Computed values

Task: estimate the r2SCAN result for Ga₄Co₁₄Fe₁₂Rb (Cmcm, #63).
Answer: crystal density 7.37 g/cc, decomposition energy (negative if stable) 34 meV/atom, energy of cohesion 4.53 eV per atom and DOS at EF 0.25 per eV per atom

Q: What does r2SCAN give for the (1 1 2) surface of Pd₂CsP₄ (I4/mmm, #139)?
A: The electron work function is 3.97 eV.